Simulation summary

monoclinic Nb2O15P4 in P2_1, S atom occupying an O lattice site (S_O), 2a position with (x, y, z) = (0.16, 0.21, 0.32)
functional: DD-RSH-CAM
remark: further charges may be stable
transition level above valence band (+1/0): 4.40 eV
transition level below conduction band (+1/0): 3.50 eV

trigonal Bi4SnTe7 in P-3m1, missing Te atom (v_Te), 2d position, fractional coordinates 1/3, 2/3, 0.65
functional: DD-RSH-CAM
remark: further charges may be stable
transition level above valence band (+2/0): 0.41 eV
transition level below conduction band (+2/0): 0.25 eV